Q: What does r2SCAN molecular dynamics give for the recoil ejection of AlF from the surface of initially bare Al(110), then modified (added F: 2.2 per nm²) (kick along the outward normal to the group AlF as a whole, which has 7 Al-Al bonds to the surface and whose Al lies 1.67 Å below the highest atom, 0.90 nm² cell at 0 K, one trajectory after a recoil of 2.483 eV)?
A: The rise of the AlF (at 16.58 fs) is 0.52 Å, the rise of the AlF (at 35.56 fs) is 1.04 Å, the rise of the AlF (at 58.45 fs) is 1.55 Å, the rise of the AlF (at 84.6 fs) is 2.02 Å, the rise of the AlF (at 120.56 fs) is 2.51 Å and the rise of the AlF (at 166.33 fs) is 3.00 Å.